Simulation summary

compound  space group  method  result
CrPt9In2  P4/mmm  DFT (r2SCAN)  Cr 3d contribution to N(EF) in states per eV per Cr atom 2.60; Pt 5d contribution to N(EF) in states per eV per Pt atom 0.95; In 5s contribution to N(EF) in states per eV per In atom 0.088; In 5p contribution to N(EF) in states per eV per In atom 0.095
ZrFeC  P-62m  DFT (r2SCAN)  Zr 4d contribution to N(EF) in states per eV per Zr atom 0.30; Fe 3d contribution to N(EF) in states per eV per Fe atom 0.57; C 2p contribution to N(EF) in states per eV per C atom 0.15
LaNiIrSnP  P4/nmm  DFT (r2SCAN)  La 5d contribution to N(EF) in states per eV per La atom 0.56; La 4f contribution to N(EF) in states per eV per La atom 0.082; Ni 3d contribution to N(EF) in states per eV per Ni atom 0.36; Ir 5d contribution to N(EF) in states per eV per Ir atom 0.29; Sn 5s contribution to N(EF) in states per eV per Sn atom 0.067; Sn 5p contribution to N(EF) in states per eV per Sn atom 0.18
Mo12FeSi3  Pmmm  DFT (r2SCAN)  Mo 4d contribution to N(EF) in states per eV per Mo atom 0.50; Fe 3d contribution to N(EF) in states per eV per Fe atom 0.74; Si 3p contribution to N(EF) in states per eV per Si atom 0.12
ErPdZn  P-62m  DFT (r2SCAN)  Er 5d contribution to N(EF) in states per eV per Er atom 1.11; Pd 4d contribution to N(EF) in states per eV per Pd atom 0.15; Zn 3d contribution to N(EF) in states per eV per Zn atom 0.008
Y2ScSe4  Imma  r²SCAN+rVV10  Y 4d contribution to N(EF) in states per eV per Y atom 0.42; Sc 3d contribution to N(EF) in states per eV per Sc atom 0.85; Se 4p contribution to N(EF) in states per eV per Se atom 0.048
Ba2ScHfSe6  Fm-3m  r²SCAN+rVV10  Ba 5d contribution to N(EF) in states per eV per Ba atom 0.076; Sc 3d contribution to N(EF) in states per eV per Sc atom 0.009; Hf 5d contribution to N(EF) in states per eV per Hf atom 0.010; Se 4p contribution to N(EF) in states per eV per Se atom 0.56
Sr2BiGeS5  Cmc21  r²SCAN+rVV10  Sr 4d contribution to N(EF) in states per eV per Sr atom 0.006; Bi 6s contribution to N(EF) in states per eV per Bi atom 0.001; Bi 6p contribution to N(EF) in states per eV per Bi atom 0.015; Ge 4s contribution to N(EF) in states per eV per Ge atom 0.096; Ge 4p contribution to N(EF) in states per eV per Ge atom 0.057; S 3p contribution to N(EF) in states per eV per S atom 0.027
BaRh2Sb2  P4/nmm  DFT (r2SCAN)  Ba 5d contribution to N(EF) in states per eV per Ba atom 0.46; Rh 4d contribution to N(EF) in states per eV per Rh atom 0.85; Sb 5s contribution to N(EF) in states per eV per Sb atom 0.039; Sb 5p contribution to N(EF) in states per eV per Sb atom 0.44
Ni6PtSb  Fm-3m  DFT (r2SCAN)  Ni 3d contribution to N(EF) in states per eV per Ni atom 0.81; Pt 5d contribution to N(EF) in states per eV per Pt atom 0.62; Sb 5s contribution to N(EF) in states per eV per Sb atom 0.077; Sb 5p contribution to N(EF) in states per eV per Sb atom 0.22
Sr2Mg2Au  C2/c  DFT (r2SCAN)  Sr 4d contribution to N(EF) in states per eV per Sr atom 0.89; Au 5d contribution to N(EF) in states per eV per Au atom 0.048
CaY2Cu9  R-3m  DFT (r2SCAN)  Ca 3d contribution to N(EF) in states per eV per Ca atom 0.47; Y 4d contribution to N(EF) in states per eV per Y atom 1.19; Cu 3d contribution to N(EF) in states per eV per Cu atom 0.12
Zr5GaSb2  I4/mcm  DFT (r2SCAN)  Zr 4d contribution to N(EF) in states per eV per Zr atom 0.71; Ga 4s contribution to N(EF) in states per eV per Ga atom 0.004; Ga 4p contribution to N(EF) in states per eV per Ga atom 0.12; Sb 5s contribution to N(EF) in states per eV per Sb atom 0.008; Sb 5p contribution to N(EF) in states per eV per Sb atom 0.072
Ba2AuGa7  P4mm  DFT (r2SCAN)  Ba 5d contribution to N(EF) in states per eV per Ba atom 0.30; Au 5d contribution to N(EF) in states per eV per Au atom 0.080; Ga 4s contribution to N(EF) in states per eV per Ga atom 0.039; Ga 4p contribution to N(EF) in states per eV per Ga atom 0.25
Tl3Pu2HfSe6  C2/m  r²SCAN+rVV10  Tl 6s contribution to N(EF) in states per eV per Tl atom 0.002; Tl 6p contribution to N(EF) in states per eV per Tl atom 0.056; Pu 6d contribution to N(EF) in states per eV per Pu atom 0.20; Pu 5f contribution to N(EF) in states per eV per Pu atom 2.77; Hf 5d contribution to N(EF) in states per eV per Hf atom 0.58; Se 4p contribution to N(EF) in states per eV per Se atom 0.035
Mg5Ag6Ga  Immm  DFT (r2SCAN)  Ag 4d contribution to N(EF) in states per eV per Ag atom 0.030; Ga 4s contribution to N(EF) in states per eV per Ga atom 0.091; Ga 4p contribution to N(EF) in states per eV per Ga atom 0.44